First-principles data

Calculations on MgZnTiO4 (P4122) with hybrid DFT (HSE06) yield a calculated band-gap energy of 4.51 eV.

With DFT-PBEsol, we obtain for PdAu₃Re₄N₈ (P6₃/mmc) a net spin moment of 0.00 μB per atom.

Calculations on Zn₂₆PtO₂₇ (I4/mmm) with r2SCANh yield a V/N of 9.8 Å³ per atom.

With DFT (r2SCAN), we obtain for the (310) face of FeCo₂Si₃ (P2₁2₁2₁) a work function φ of 5.05 eV.

Calculations on LiBi₃O₈ (P2₁/c) with DFT (r2SCAN) yield a net spin moment of 0.00 μB per atom.

Calculations on Tm3Ni6Cu2 (Im-3m) with a learned potential, on a structure that the potential relaxed and DFT didn't yield a volume after relaxation with a machine-learning interatomic potential instead of DFT of 14.96 Å³ per atom, an E_f (MLIP energy and geometry, not DFT-relaxed) of -0.358 eV/atom and an energy relative to competing phases from a machine-learning potential, on a geometry optimized with the potential but not with DFT of 42 meV atom⁻¹.

Calculations on Cs2Ba2Te3 (R-3m) with r2SCAN+rVV10 yield a calculated band-gap energy of 2.24 eV.

Calculations on Hg₂Zn₂Se₃S (C2) with r2SCAN+rVV10 yield a hydrogenic donor ionization energy E_D of 3.6 meV, an effective Bohr radius of a hydrogenic donor of 128.1 Å and an ε_static (point-charge screening) of 15.5.

With r2SCAN+rVV10, we obtain for the (10-10) face of CsHf₃Te₃ (P6₃/m) a work function φ of 3.21 eV.

Calculations on Mg₃Ga₂SnO₈ (P2/m) (carriers: electrons) with HSE06 with spin-orbit coupling where it matters, at 300 K yield a m*_DOS,e (HSE06) of 0.31 m0.

Calculations on Ti₂GeO₆ (P321) with hybrid DFT (HSE06) yield a calculated smallest direct band-gap energy E_g,dir of 4.09 eV.

With r2SCAN+U, we obtain for PtTi₄O₁₀ (P4₂/mnm) a crystal density of 5.73 g cm⁻³ and an E_compound − E_competing phases of 15 meV atom⁻¹.

Calculations on Al₂SbAs (P-4m2) with r2SCAN+rVV10 yield a shear modulus μ of 37 GPa and a Young's modulus of 94 GPa.

Calculations on Rb₂ZnBe₂Te₄ (Ibam) with r2SCAN+rVV10, quasi-harmonic to first order yield a mode-averaged Grüneisen parameter at room temperature calculated with the r²SCAN functional of 1.15 and a thermal pressure coefficient αK_T at room temperature calculated with r²SCAN of 1.48 MPa/K.

With DFT (r2SCAN), we obtain for the (010) face of Na₂BiSbO₆ (Pnn2) (on: anion) an E_ads(H) on an anion of -2.61 eV.

With hybrid DFT (HSE06), we obtain for Ga₂Al₅IrO₁₂ (P-1) (carriers: electrons) a smallest HSE06 direct gap between the first and second conduction bands near the band edge (up to 5 eV) of 0.83 eV.

Calculations on Li₃Cu₄Te₄ (P4mm) with DFT (r2SCAN) yield a crystal density of 5.83 g cm⁻³, an E_compound − E_competing phases of 23 meV atom⁻¹ and a total DOS at the Fermi energy of 0.48 per eV per atom.

Calculations on a hydrogen interstitial defect in CuInSi₂P₄ (I-42m) with r2SCAN, against HSE06's band edges yield a donor level below the CBM of 0.55 eV, an E_A − E_V of 0.49 eV, a deepest defect transition level, from the nearer of the VBM and CBM of 0.49 eV and an E_f(H_i⁺, E_F = E_VBM) of 1.30 eV.

Calculations on the (100) surface of Y4C3 (I-43d) with r2SCAN+rVV10 yield an E_vac − E_VBM (semilocal DFT) of 3.28 eV and a χ (semilocal DFT) of 2.55 eV.

With G0W0@r2SCAN, with the vacuum from r2SCAN, we obtain for the (11-1) face of La₄O₄NF (P2/m) a G₀W₀ ionization energy (IE) of the lowest-energy facet of 4.30 eV and a depth of the G0W0 quasiparticle conduction band edge below the vacuum level of 0.86 eV.

Calculations on Mn₁₁IrSe₁₂ (C2/m) with r2SCANh yield a crystal density of 6.09 g cm⁻³ and an E_compound − E_competing phases of 80 meV atom⁻¹.

Calculations on a neutral Te vacancy in 2H-WTe2 (P63/mmc) with r2SCAN+rVV10 yield a change in total supercell magnetisation on introducing a vacancy of 0.00 μ_B.

With r2SCAN+rVV10, we obtain for the (101) surface of RuOs2Te6 (Pbca) a surface energy σ of 1.50 J/m².

Calculations on Ni₄Mn₃ScTi₈O₂₄ (R3) with DFT (r2SCAN) yield a crystal density of 4.83 g cm⁻³, an E_compound − E_competing phases of 26 meV atom⁻¹, a cohesive energy of 6.18 eV/atom and a total DOS at the Fermi energy of 0.28 per eV per atom.

With DFT (r2SCAN), we obtain for the (001) face of LiTa₃Ru₄ (I4/mmm) a surface energy σ of 2.67 J/m².

Calculations on Na₂Ba₃O₄ (P-3m1) with r2SCAN+rVV10 yield a calculated band-gap energy of 3.17 eV.

Calculations on BaHf(BO₃)₂ (R-3) with hybrid DFT (HSE06) yield a calculated smallest direct band-gap energy E_g,dir of 6.70 eV, a crystal density of 5.49 g cm⁻³ and an E_compound − E_competing phases of -34 meV atom⁻¹.

Calculations on Ba3V2O8 (R-3m) with DFT (r2SCAN) yield a crystal density of 5.16 g cm⁻³, an E_compound − E_competing phases of -141 meV atom⁻¹ and a cohesive energy of 6.08 eV/atom. In experiments on it, the density is 5.14 g/cm³.

Calculations on Na₁₂V₄O₁₅(O₂) (P1) with DFT (r2SCAN) yield a calculated band-gap energy of 3.30 eV.

Calculations on Cs₃Ta₂As₄O₁₂Cl (P-3) with DFT (r2SCAN) yield a crystal density of 4.68 g cm⁻³ and a cohesive energy of 4.99 eV/atom.

With hybrid DFT (HSE06), we obtain for CdThSe₃ (Cmcm) a calculated band-gap energy of 1.71 eV.

With PBEsol, for its lowest face, we obtain for Ba₂Sc₄Os₂SnGe (P4/nmm) an E_surf of 0.26 J/m² and a workfunction ϕ of 1.72 eV.